Calculated properties

orthorhombic KTlTi2V2O10 (Pna2_1, no. 33) / r2SCAN+U / mass per unit volume 4.13 g/cc / E_compound − E_competing phases 5 meV/atom
rhombohedral Li5Tl2 (R-3m, no. 166) / r²SCAN / mass per unit volume 5.66 g/cc / E_compound − E_competing phases -6 meV/atom / N(E_F) 0.33 per eV per atom
orthorhombic Pt2GeO6 (Pnnm, no. 58) / r²SCAN / mass per unit volume 10.01 g/cc / E_compound − E_competing phases 17 meV/atom / E_coh 4.59 eV atom⁻¹
tetragonal FeSb2C6O6F12 (P4/mnc, no. 128) / r2SCAN+U+rVV10 / mass per unit volume 3.01 g/cc / E_compound − E_competing phases 249 meV/atom
tetragonal Tc2CuIn8 (P4/mmm, no. 123) / PBEsol / mass per unit volume 7.98 g/cc / E_compound − E_competing phases 33 meV/atom / N(E_F) 0.68 per eV per atom
Cs2Bi3Sb (R-3m) / r²SCAN / mass per unit volume 7.44 g/cc / E_compound − E_competing phases 4 meV/atom / E_coh 2.18 eV atom⁻¹ / N(E_F) 0.372 per eV per atom
monoclinic Sn4Ge4SeS7 (Pm, no. 6) / rev-vdW-DF2 / mass per unit volume 4.81 g/cc / E_compound − E_competing phases 5 meV/atom
monoclinic Lu3HfV3OsB16 (Pm, no. 6) / HSE06 / mass per unit volume 8.79 g/cc / E_compound − E_competing phases 28 meV/atom
Sc3ZnO (Pm-3m) / PBEsol / mass per unit volume 4.48 g/cc / E_compound − E_competing phases -71 meV/atom / N(E_F) 0.41 per eV per atom
tetragonal ordered BeSe0.5S0.5 (P-4m2, no. 115) / r²SCAN / mass per unit volume 3.38 g/cc / E_compound − E_competing phases 16 meV/atom / E_coh 4.33 eV atom⁻¹
orthorhombic PbHfO3 (Pbam, no. 55) / r²SCAN / mass per unit volume 10.22 g/cc / E_coh 6.30 eV atom⁻¹
cubic ordered Mg3As0.5P1.5 (Ia-3, no. 206) / r²SCAN / mass per unit volume 2.35 g/cc / E_compound − E_competing phases 2 meV/atom / E_coh 3.14 eV atom⁻¹
FePtAl2 (P4/mmm) / r²SCAN / mass per unit volume 9.35 g/cc / E_compound − E_competing phases 99 meV/atom / E_coh 5.05 eV atom⁻¹ / N(E_F) 0.27 per eV per atom
rhombohedral Al2Se3 (R-3c, no. 167) / r²SCAN / mass per unit volume 4.72 g/cc / E_coh 3.88 eV atom⁻¹; vs measured: Al2Se3 (defect wurtzite, P63mc): density = 3.91 g/cm³; Al2Se3 (phase not stated): cohesive energy = 3.93 eV per atom (heats of formation)
Nb3C2N (P63/mmc) / r²SCAN / mass per unit volume 7.82 g/cc / E_compound − E_competing phases 72 meV/atom / E_coh 7.36 eV atom⁻¹ / N(E_F) 0.41 per eV per atom
hexagonal Rb2Te2 (P-62m, no. 189) / r2SCAN+rVV10 / mass per unit volume 3.79 g/cc / E_compound − E_competing phases 31 meV/atom / E_coh 2.67 eV atom⁻¹
α-quartz SiO2 / r²SCAN / mass per unit volume 2.63 g/cc / E_compound − E_competing phases -390 meV/atom / E_coh 6.47 eV atom⁻¹; vs measured: density = 2.651 g/cm³ (β-quartz (low-temperature, trigonal), single crystal, 293 K), cohesive energy = 1857 kJ/mol (α-quartz, 298 K, atomisation enthalpy at 25 °C)
monoclinic Zr8C3O2 (C2/m, no. 12) / r²SCAN / mass per unit volume 6.61 g/cc / E_compound − E_competing phases 76 meV/atom / E_coh 7.06 eV atom⁻¹ / N(E_F) 0.50 per eV per atom
monoclinic Ti3O5 (C2/m, no. 12) / r²SCAN / mass per unit volume 4.01 g/cc / E_compound − E_competing phases 9 meV/atom / N(E_F) 0.35 per eV per atom; vs measured: density = 4.21 g/cm³ (298 K)
orthorhombic HfWNi2B2 (Pmn2_1, no. 31) / r²SCAN / mass per unit volume 12.69 g/cc / E_compound − E_competing phases 80 meV/atom / E_coh 6.55 eV atom⁻¹ / N(E_F) 0.19 per eV per atom
rhombohedral ScAl2MoO6 (R-3m, no. 166) / r2SCAN+U / mass per unit volume 4.61 g/cc / E_compound − E_competing phases 50 meV/atom
rhombohedral ScIrS3 (R-3, no. 148) / r²SCAN / mass per unit volume 5.96 g/cc / E_compound − E_competing phases 105 meV/atom / E_coh 5.25 eV atom⁻¹
monoclinic Ag2CuO4 (P2_1, no. 4) / r2SCAN+U / mass per unit volume 6.73 g/cc / E_compound − E_competing phases 18 meV/atom
hexagonal ScZr2N3 (P6_3mc, no. 186) / PBEsol / mass per unit volume 6.45 g/cc / E_compound − E_competing phases 9 meV/atom / N(E_F) 0.15 per eV per atom